Computed values

| Crystal | Symmetry | experiment | Method | Result |
|---|---|---|---|---|
| GdFe4Si4 | P4/nmm, no. 129 | - | r²SCAN | formation energy -0.41 eV per atom |
| BaZrWN4 | I-4 | - | r²SCAN | formation energy -1.12 eV per atom |
| Pd2RhSe6 | R-3, no. 148 | - | r²SCAN | density 7.15 g/cm³; cohesive energy 3.58 eV/atom; states at Fermi level 0.25 per eV per atom |
| Tl3PS4 | P-1, no. 2 | Tl3PS4 (Pnma): band gap 2.2 eV (from P K emission and absorption edges, error 0.3 eV, X-ray emission and absorption) | r²SCAN | theoretical band gap 2.29 eV |
| Y3Au3Sb4 | I-43d, no. 220 | - | GLLB-SC | theoretical excess of the least direct gap over the band gap in GLLB-SC 0.15 eV |
| CaPt6B3 | P-3m1, no. 164 | - | r²SCAN | volume 15.7 Å³ per atom |
| Ag3SBr | Pm-3m, no. 221 | - | r2SCAN+rVV10 | magnetic moment 0.00 μB per atom |
| Ta5B6 | Cmmm, no. 65 | - | PBE | density 13.60 g/cm³; energy above competing phases -1 meV/atom; cohesive energy 7.90 eV/atom; states at Fermi level 0.25 per eV per atom |